crystal & space group & theory & ΔE_f [eV/atom] & observed \\
\hline
TaH & P3_121, no. 152 & r2SCAN meta-GGA & -0.18 & - \\
K2LiVF6 & Fm-3m, no. 225 & r2SCAN+U & -3.23 & - \\
Na2RuONCl5 & Pmn21 & r2SCANh & -1.22 & - \\
TcSiP & Cmc2_1, no. 36 & r2SCAN meta-GGA & -0.52 & - \\
LiCoF4 & Cmmm, no. 65 & r2SCAN meta-GGA & -2.53 & - \\
ordered Ba0.5Ca0.5Nb2O4 & P-1, no. 2 & r2SCAN meta-GGA & -2.88 & - \\
Li2SrBi2 & P4/nmm & r2SCAN+rVV10 & -0.77 & - \\
Ho2CuSb4 & P42/nmc & r2SCAN+rVV10 & -0.79 & - \\
HgV2TeO8 & P-4 & r2SCAN meta-GGA & -1.74 & - \\
Na2TeO3 & P2_1/c, no. 14 & r2SCAN+rVV10 & -1.64 & formation enthalpy = -1003 kJ/mol \\
CsPd3Bi3 & P6_3/m, no. 176 & r2SCAN+rVV10 & -0.29 & - \\
Dy2Tl5In & I4/mmm, no. 139 & r2SCAN meta-GGA & -0.34 & - \\